| formula | space group | system | theory | mean of the two principal surface stresses (tension positive) [N/m] |
|---|---|---|---|---|
| wurtz-stannite Cu2FeSiS4 (1 2 0) | - | CuS termination above FeS and CuS | DFT-r2SCAN | 0.0 |
| LaNiSb (10-12) | #194 | NiSb termination above 2 La | DFT-r2SCAN | 1.4 |
| erniggliite (Tl2SnAs2S6) | - | (0001) face, Tl termination above 3 S | r2SCAN+rVV10 | 0.2 |
| YCuSe2 | C2/m | (201) surface, ending in CuSe over Y | DFT-r2SCAN | 0.1 |
| KSn2Br5 (0 0 1) | #140 | a half-occupied layer of Sn2Br termination above 2 Br | r2SCAN+rVV10 | 0.4 |
| Cu2InAlS4 (0 0 1) | #121 | a half-occupied layer of Cu termination above 2 S | DFT-r2SCAN | -0.1 |
| SnSbBS4 (0 0 1) | #4 | SbS termination above BS | r2SCAN+rVV10 | 0.0 |
| Y6GaTe5 (1 0 -1) | #12 | Y termination above Y4GaTe5 | r2SCAN+rVV10 | 1.3 |
| Co3Ga (1 1 0) | #225 | Co3Ga termination above Co3Ga | DFT-r2SCAN | 2.8 |
| Nb6MnRh (2 1 1) | #200 | 2 Nb termination above Nb2MnRh | DFT-r2SCAN | 2.2 |
| YNiP (10-10) | #194 | a half-occupied layer of Y termination above NiP | DFT-r2SCAN | -0.1 |
| Ba2Cu2O3 | C2/m | (100) surface, ending in O over Ba | DFT-r2SCAN | 0.6 |
| Ca2Pt3O8 (0001) | #166 | Ca termination above 3 O | DFT-r2SCAN | -0.8 |
| Sb2Se3 (2 0 1) | #12 | Se termination above Se and Sb | r2SCAN+rVV10 | 0.1 |
| Ni2Ga3 | P-3m1 | (01-11) surface, ending in Ga over Ni | DFT-r2SCAN | 1.2 |
| MnZr2Se4 (2 0 1) | #12 | Se termination above Zr | DFT-r2SCAN | 1.3 |
| CsCl-type ZrPd (1 1 1) | - | a half-occupied layer of Zr termination above Pd | DFT-r2SCAN | 1.1 |
| CaCr2P2 (1 0 3) | #139 | Cr termination above P | DFT-r2SCAN | 1.3 |
| A15 V3As | Pm-3n | (100) surface, ending in half a plane of V over V2As | DFT-r2SCAN | 2.7 |
| Sr2CaSn5 | Cmcm | (110) surface, ending in Sn over Sn and 2 Sr | DFT-r2SCAN | 0.2 |
| DyOs2Si2 | I4/mmm | (001) surface, ending in half a plane of Dy over Si | DFT-r2SCAN | -0.5 |
| Ge3O4 (1 0 0) | #135 | Ge (out of GeO2) termination above 2 O (out of GeO2) and Ge | DFT-r2SCAN | -0.2 |
| CdZn4Te4Se (1 0 0) | #44 | CdZn4Te4Se termination above CdZn4Te4Se | r2SCAN+rVV10 | 0.3 |
| Sc2Rh5ZnB2 (1 1 0) | #127 | a half-occupied layer of Zn termination above ScRh2 | DFT-r2SCAN | 1.8 |